{"formula": "Ge4Te3Se", "sg": "R3m, no. 160", "xc": "SCAN", "mean electron mass [electron masses]": 0.15}
{"formula": "Ga2AlAsSb2", "sg": "Imm2, no. 44", "xc": "PBEsol", "remark": "doubtful: the gap is so narrow that the bands may be inverted", "mean electron mass [electron masses]": 0.03}